crystal & case & theory & remark & log10 of the uptake rate on TiN(100) over that on Al2O3 (150 °C) \\
\hline
bare TiN(100) versus amorphous Al$_2$O$_3$ with 7.2 OH per nm² & initial uptake of bis(cyclopentadienyl)dihydridomolybdenum after the inhibitor acetic acid (100 Pa; a full layer wherever it stays), p$_{precursor}$ = 10 Pa & transition-state theory on optB88-vdW//r²SCAN+rVV10 (no better than guessing on published processes) & r2SCAN+rVV10 missed its lab check on sticking probabilities; first steps on ideal surfaces, not a film's selectivity; one patch of a glass that a learned potential made; the slab has a lower form; this approach missed its lab check on selectivity; uptake on Al2O3 is rough; uptake on TiN(100) is rough & -1.1 \\